α-cristobalite SiO₂(101) slab with single (Q3) silanols at a coverage of 4.9 nm⁻², Ta atom (in C6H21HfN3O4Ta; bonded to 4 O, and to 2 O of the surface) of the adsorbed product of the step Ta-O-H* + Hf(NMe2)4 → Ta-O-Hf(NMe2)3* + HNMe2 (earlier: TaCl5 binds at O-H and loses Cl as HCl, then H2O replaces the grafted group's Cl with OH, releasing HCl (four times)), coverage 0.61 per nm²; PBEsol ΔSCF on r2SCAN+rVV10 geometries (remark: its lab check passed, but had no case like this; its calibration, in a metal, may not carry over; the product may have lower forms; less sure, as electrons probably drifted into a level that the hole pulls down; less sure for a transition metal in a compound); Ta 4f7/2 core-level binding energy (CLBE, from the surface's pre-adsorption vacuum level, aligned to one measured peak): 31.19 eV
adsorbate-free cubic-phase TaN(100) with structural distortion, surface Ta atom (bonded to H and 5 N; 0.5 Å below the adsorbate-free surface's top heavy atom) beside reacted SiHMe3 (split into C3H9Si (on N) and H (on Ta)), coverage 0.65 per nm²; PBEsol ΔSCF on r2SCAN+rVV10 geometries (remark: its lab check passed, but had no case like this; the thin slab distorts; the surface is metastable, as it has a lower form; the slab is probably too thin, so it may be 0.4 eV off; its calibration, in a metal, may not carry over; other products may be lower); Ta 4f7/2 XPS peak position on a Fermi-referenced binding-energy scale calibrated with one measured line: 23.41 eV
amorphous Al₂O₃ with a surface OH density of 7.2 nm⁻², Ta atom (bonded to 5 Cl, and to O of the surface) of intact adsorbed TaCl5, coverage 0.90 per nm²; PBEsol ΔSCF on r2SCAN+rVV10 geometries (remark: its lab check passed, but had no case like this; one small patch, and a learned potential made the glass; the surface is metastable, as it has a lower form; its calibration, in a metal, may not carry over; a bond of the surface opens; less sure for a transition metal in a compound); Ta 4f7/2 core-level binding energy (CLBE, from the surface's pre-adsorption vacuum level, aligned to one measured peak): 30.61 eV
O-covered Ir(111) (0.25 ML, fcc sites, 2×2), Ta atom (bonded to 5 N) of intact adsorbed Ta(NMe2)5, coverage 0.98 per nm²; RPBE ΔSCF on r2SCAN+rVV10 geometries (remark: its lab check passed, but had no case like this; its calibration, in a metal, may not carry over; at best metastable, as a reacted form is lower; less sure for a transition metal in a compound); Ta 4f7/2 XPS peak position on a Fermi-referenced binding-energy scale calibrated with one measured line: 24.15 eV
bare Ta(110), surface Ta atom (bonded to 10 Ta, and to O of the adsorbate; level with the adsorbate-free surface's top heavy atom; one of 2 alike) beside reacted MeOH (split into CH3O (on Ta) and H (on Ta)), coverage 0.81 per nm²; PBEsol ΔSCF on r2SCAN+rVV10 geometries (remark: other products may be lower); Ta 4f7/2 XPS peak position on a Fermi-referenced binding-energy scale calibrated with one measured line: 22.03 eV; EB(Ta 4f7/2) − EB(substrate Ta 4f7/2): 0.46 eV
(0001)-oriented β-Si₃N₄ with surface concentrations of 6.0 × 10¹⁴ NH₂/cm² and 6.0 × 10¹⁴ NH/cm², Ta atom (in C8H24N4Ta; bonded to 4 N, and to N of the surface) of the adsorbed product of the step N-H* + Ta(NMe2)5 → N-Ta(NMe2)4* + HNMe2, coverage 0.67 per nm²; HSE06 ΔSCF on r2SCAN+rVV10 geometries (remark: its lab check passed, but had no case like this; its calibration, in a metal, may not carry over; the product may have lower forms; less sure for a transition metal in a compound); Ta 4f7/2 core-level binding energy (CLBE, from the surface's pre-adsorption vacuum level, aligned to one measured peak): 28.53 eV
gaseous tantalum pentafluoride (TaF5), Ta atom (bonded to 5 F), isolated molecule; r2SCAN ΔSCF on r2SCAN+rVV10 geometries (remark: its lab check passed, but lacked some of these elements; its calibration, in a metal, may not carry over; less sure for a transition metal in a compound); Ta 4f7/2 XPS binding energy on the vacuum scale with single-line experimental calibration: 35.98 eV
Ru(0001), with a quarter layer of O in hcp hollows (2×2), Ta atom (bonded to 5 Cl, and to O of the surface) of intact adsorbed TaCl5, coverage 0.99 per nm²; RPBE ΔSCF on r2SCAN+rVV10 geometries (remark: its lab check passed, but had no case like this; its calibration, in a metal, may not carry over; less sure for a transition metal in a compound); Ta 4f7/2 XPS peak position on a Fermi-referenced binding-energy scale calibrated with one measured line: 24.48 eV
clean (110) surface of RuAl, Ta atom (in Cl4Ta; bonded to 4 Cl, and to 2 Ru and 2 Al of the surface) of reacted TaCl5 (split into Cl4Ta (on Al and Ru) and Cl (on Al and Ru)), coverage 1.00 per nm²; PBEsol ΔSCF on r2SCAN+rVV10 geometries (remark: its lab check passed, but had no case like this; its calibration, in a metal, may not carry over; other products may be lower; less sure for a transition metal in a compound); Ta 4f7/2 XPS peak position on a Fermi-referenced binding-energy scale calibrated with one measured line: 24.00 eV
unpassivated silicon (100) in the p(2×2) tilted-dimer structure, Ta atom (bonded to 5 F, and to Si of the surface) of intact adsorbed TaF5, coverage 0.85 per nm²; HSE06 ΔSCF on r2SCAN+rVV10 geometries (remark: its lab check passed, but had no case like this; partly dissociated, with a bond stretched by over 18%; its calibration, in a metal, may not carry over; less sure, as electrons probably drifted into a level that the hole pulls down; less sure for a transition metal in a compound); Ta 4f7/2 core-level binding energy (CLBE, from the surface's pre-adsorption vacuum level, aligned to one measured peak): 32.18 eV
gaseous tantalum pentaiodide (TaI5), Ta atom (bonded to 5 I), isolated molecule; PBEsol ΔSCF on r2SCAN+rVV10 geometries (remark: its lab check passed, but lacked some of these elements; its calibration, in a metal, may not carry over; less sure for a transition metal in a compound); Ta 4f7/2 XPS binding energy on the vacuum scale with single-line experimental calibration: 31.78 eV
hydroxylated monoclinic HfO2(-111), with 2.3 terminal OH and 2.3 bridging OH per nm², Ta atom (in C10H31N5Ta; bonded to 5 N, and to O of the surface) of reacted Ta(NMe2)5 (turned into C10H31N5Ta (with H from the slab, on Hf and O)), coverage 0.76 per nm²; HSE06 ΔSCF on r2SCAN+rVV10 geometries (remark: its lab check passed, but had no case like this; its calibration, in a metal, may not carry over; other products may be lower; less sure for a transition metal in a compound); Ta 4f7/2 core-level binding energy (CLBE, from the surface's pre-adsorption vacuum level, aligned to one measured peak): 29.53 eV